{"formula": "BaTiSn2O6", "sg": "P4mm", "xc": "OFR2", "remark": "doubtful: it relaxed to a cell whose proportions differ from the given one's by over 8%", "volume [Å³ per atom]": 13.7}
{"formula": "AgSbTe2", "sg": "Cmmm", "xc": "HSE06", "remark": "doubtful: it includes the strain energy of another functional's geometry", "energy relative to the Amm2 structure [meV/atom]": -33.06}
{"formula": "CrHf2N5TiW", "sg": "Imm2", "xc": "HSE06", "remark": "doubtful", "calculated band gap [eV]": 0.00}
{"formula": "NbS3SeW", "sg": "P3m1", "xc": "r2SCAN+D3(BJ)", "formation energy [eV per atom]": -1.04}